Simulation summary

## tetragonal Zr2Ni2InSb [I-42d]
HSE06+SOC results
intrinsic a-axis thermopower at 300 K: -365 μV K⁻¹
intrinsic a-axis thermopower at 600 K: -179 μV K⁻¹
intrinsic a-axis thermopower at 900 K: -143 μV K⁻¹
S_c (undoped, 300 K): -448 μV K⁻¹
S_c (undoped, 600 K): -357 μV K⁻¹
S_c (undoped, 900 K): -294 μV K⁻¹

## orthorhombic Ba2MgBi2 [Ibam]
HSE06+SOC results
intrinsic Seebeck coefficient at 300 K: 75 μV K⁻¹
intrinsic Seebeck coefficient at 600 K: 22 μV K⁻¹
intrinsic Seebeck coefficient at 900 K: 4 μV K⁻¹

## tetragonal Rb2HgSnTe4 [I-42m]
HSE06+SOC results
intrinsic Seebeck coefficient at 600 K: -481 μV K⁻¹
intrinsic Seebeck coefficient at 900 K: -330 μV K⁻¹

## monoclinic Sn2TeSe6 [C2/m]
r2SCAN+SOC results
remark: The undoped crystal's own electrons and holes change the coefficient by 10 μV/K or more up to 10¹⁹ per cm³ at 600 K and up to 10²⁰ at 900 K, and the second set's often at heavier doping and lower temperature too. Those values, of which some even have their sign reversed, hang on the gap, and on giving electrons and holes the same relaxation time. r2SCAN usually makes a gap too narrow. HSE06 gives these bands a gap of 0.58 eV
intrinsic Seebeck coefficient at 300 K: -128 μV K⁻¹
intrinsic Seebeck coefficient at 600 K: -77 μV K⁻¹
intrinsic Seebeck coefficient at 900 K: -61 μV K⁻¹